slab model of the orthorhombic Pca21 ZrO2 (011) surface (free-standing, 8 cation layers), bulk P ∥ c, 1×2 cell, 3 × [OH⁻(ads) on the +P face, H⁺(ads) on the −P face] per 76 Å² cell by r2SCAN+rVV10 (remark: not checked against measurements) -> total energy of the corresponding bulk phase relative to the bulk m-phase (P21/c) 34.8 meV per cation
P on S's site beside a vacancy of S in the same plane in free-standing monolayer 2H-WS2 by dielectric-dependent range-separated hybrid r2SCAN (remark: a charge is only barely stable) -> equilibrium charge state at midgap -1 e, q_max (stable charge states) 1 e, minimum stable defect charge q_min -1 e
individual Sb atom on a free-standing 1H-WS2 monolayer in which O occupies one S site of the upper S plane by HSE06+rVV10 on r2SCAN+rVV10 geometries (remark: the same calculation in r2SCAN+rVV10 missed its lab check) -> binding energy at the most stable site, relative to the free atom (positive = bound) 0.38 eV, ETS − E_free atom for penetration through the sheet 6.44 eV, most favorable site energy, adatom on the perfect sheet as reference -0.10 eV, energy difference between the penetration transition state and an adatom on the pristine sheet, positive if the transition state is higher 6.72 eV
thermal ALD of Mo on Mo(110) from Mo(PhMe)2, then O3, then H2, doses: 10 Pa for 2 s then 100 Pa for 10 s then 100 Pa for 10 s, with 5 s purges by a mean-field microkinetic model on r2SCAN+rVV10//rev-vdW-DF2 (worse than guessing on published processes) (remark: this model missed its lab check; depends on steps whose barriers are unknown; the model has no sink for the precursor's carbon, so any that stays limits growth; saturation is unsure, as dense layers rebuild the surface) -> lower bound of the atomic layer deposition temperature window, scanned over 50–400 °C 400 °C
gas-phase dissociation Al(NMe2)2⁻ → Al(NMe2) + NMe2⁻ by ωB97M-V//ωB97X-D3(BJ) (remark: not checked against measurements) -> dissociation energy D_0 2.62 eV
a-InGaZnO4 with a surface OH coverage of 6.9 per nm², reaction SiMe3(NMe2) → SiMe3* + NMe2* (SiMe3(NMe2) = (dimethylamino)trimethylsilane), 1.16 nm² supercell by HSE06-D3(BJ)//r2SCAN+rVV10 (remark: r2SCAN+rVV10 missed its lab check on barriers; a lower path may exist; one patch of a glass that a learned potential made; the slab has a lower form) -> Ea from the adsorbed state 0.95 eV, transition-state energy relative to the separated reactants -0.12 eV
a-InGaO (In:Ga = 3:1), In atom (bonded to 5 O and 1 H; to 6 O without the defect; 2.16 Å from the defect) at an O vacancy holding one H (charge +1; as H on metal; the missing O was bonded to 4 In; nearest metals In at 2.0 Å, In at 2.4 Å, In at 2.5 Å, In at 2.6 Å and In at 3.2 Å) by HSE06 on r2SCAN geometries (remark: such values missed their lab check, which had only other elements; a learned potential made the glass) -> C_Q(¹¹⁵In) 180 MHz
pristine W(110), Cl atom (in Cl3Mo; bonded to Mo, and to W of the surface) of the adsorbed product of the step MoCl4* → MoCl3* + Cl* (earlier: MoCl5 dissociates at its bond to Cl), adsorbed at a surface density of 0.88 × 10¹⁴ per cm² by r2SCAN ΔSCF on r2SCAN+rVV10 geometries (remark: not checked against measurements; the product may have lower forms) -> Cl 2p3/2 XPS chemical shift referenced to Cl bonded to H in the free HCl molecule after addition of the adsorbate-free surface's work function -3.60 eV, Cl 2p3/2 XPS shift due to initial-state effects, relative to H-bound Cl in HCl vapor, after adding the work function of the surface without adsorbate 0.64 eV, core-hole screening part of the Cl 2p3/2 CLS relative to Cl bonded to H in an isolated HCl molecule, with the pre-adsorption surface work function added to the binding energy -4.24 eV
fcc Ir(111)/N-terminated NaCl-type TiN(111) (11 atomic layers)/fcc Ir(111) stack, bottom/middle/top, surface cell ratio 16:13:16, ε_max = 0.5%, in-plane rotation of close-packed rows between adjacent crystals 14° (lower interface), 14° (upper interface), leads co-oriented by r2SCAN (remark: an idealized interface; a lower structure may exist) -> Bader charge per area on the lower Ir (positive = electron loss) 3.1 e/nm², net charge per unit area of the TiN from Bader analysis -6.3 e/nm², net Bader charge per unit area of the upper Ir 3.1 e/nm²
a-SiO2 with OH:Si = 1:6 (Si36O75H6 cell), one CH4 molecule, most stable location in one simulation box, center-to-nearest-atom distance in undisturbed glass: 3.3 Å, shortest contact: H···O 2.73 Å by rev-vdW-DF2 on r2SCAN+rVV10 geometries (remark: not checked against measurements; the glass is a bond-switching model) -> solution energy E_sol (gas-phase reference, negative = bound) -0.35 eV
(La,Sc):HfO2, tetragonal P42/nmc, 3.12% La plus 3.12% Sc cation-site substitution with compensating vacancies on 1.56% of O sites, zero stress, one Hf30LaScO63 special quasirandom structure (SQS) by HSE06 (remark: not checked against measurements; the tetragonal cell is distorted, and is tetragonal only on average) -> ε∞ (mean) 4.41
CH3C(C)CCH2* → CH3C(C)CCH* + H* on Ru(0001) by r2SCAN+rVV10//rev-vdW-DF2 (remark: not checked against measurements) -> reaction energy with each species adsorbed separately -0.39 eV